Computed values

According to r2SCAN on HSE06 geometries, the (Mg(Al)–Ge(Al)) defect complex in wurtzite AlN (charge -1, spin 1/2, about C1 symmetry, nucleus: N with 3 Al at 1.87 to 1.89 Å and 1 Ge at 1.99 Å, 1.99 Å from the atom with the most spin) (remark: this charge is never the stable one) has a quadrupole coupling eQVzz/h of ¹⁴N of 1.46 MHz and a net spin on the atom (in its Voronoi cell) of 0.148 electrons.